DFT results

intermetallic Ti4Ru3 (space group No. 148)
functional: r²SCAN
density: 7.97 g/cm³
energy above competing phases: 25 meV/atom
cohesive energy: 6.08 eV/atom
states at Fermi level: 0.35 per eV per atom

cesium iridium silicide (CsIr2Si2) (space group No. 139), spin-paired calculation
functional: r2SCAN+rVV10
density: 8.04 g/cm³
cohesive energy: 5.57 eV/atom
states at Fermi level: 0.494 per eV per atom

thorium magnesium boride (ThMg35B72) (space group No. 8)
functional: r²SCAN
density: 2.92 g/cm³
energy above competing phases: 60 meV/atom
cohesive energy: 4.88 eV/atom
states at Fermi level: 0.21 per eV per atom

magnesium vanadium fluoride (MgV2F12) (space group No. 147)
functional: r2SCAN+U+rVV10
density: 3.28 g/cm³
energy above competing phases: -24 meV/atom

Sr2Ca2GeTe2 (space group No. 43)
functional: r2SCAN+rVV10
density: 4.40 g/cm³
energy above competing phases: 103 meV/atom
cohesive energy: 3.86 eV/atom

CrV5F24 (space group P-1)
functional: r2SCAN+rVV10
density: 3.53 g/cm³
energy above competing phases: 36 meV/atom
cohesive energy: 4.72 eV/atom

Yb2Si5N8 (space group Pmn21)
functional: r²SCAN
density: 5.62 g/cm³
energy above competing phases: 29 meV/atom
cohesive energy: 5.73 eV/atom

ScTiCN (space group No. 129)
functional: r²SCAN
density: 4.58 g/cm³
energy above competing phases: 61 meV/atom
cohesive energy: 6.80 eV/atom
states at Fermi level: 0.10 per eV per atom

YCo14Ni6Al2B6 (space group R3m)
functional: r²SCAN
density: 7.85 g/cm³
energy above competing phases: 47 meV/atom
cohesive energy: 5.17 eV/atom
states at Fermi level: 0.58 per eV per atom

rubidium calcium rhenium oxide (RbCaReO5) (space group No. 63)
functional: r²SCAN
density: 4.90 g/cm³
energy above competing phases: 17 meV/atom
cohesive energy: 5.40 eV/atom

tin germanide (Sn3Ge20) (space group No. 223)
functional: r2SCAN+rVV10
density: 4.77 g/cm³
energy above competing phases: 79 meV/atom
cohesive energy: 3.90 eV/atom

Cd16PbGe15As32 (space group No. 81)
functional: HSEsol
density: 5.72 g/cm³
energy above competing phases: 9 meV/atom

AlGeAsO6 (space group P42nm)
functional: r²SCAN
density: 5.52 g/cm³
energy above competing phases: 3 meV/atom
cohesive energy: 5.10 eV/atom

tantalum platinum carbide (Ta4PtC4) (space group No. 87)
functional: GGA-PBEsol
density: 14.64 g/cm³
energy above competing phases: 238 meV/atom
states at Fermi level: 0.30 per eV per atom

magnesium zirconium carbide (Mg6Zr2C) (space group No. 166)
functional: r²SCAN
density: 2.95 g/cm³
energy above competing phases: 10 meV/atom
cohesive energy: 3.49 eV/atom
states at Fermi level: 0.46 per eV per atom

CsCl-type zirconium cobalt, spin-paired calculation
functional: r²SCAN
density: 7.89 g/cm³
cohesive energy: 5.33 eV/atom
states at Fermi level: 1.161 per eV per atom
experimental value: ZrCo (Pm-3m): density = 7.7 g/cm³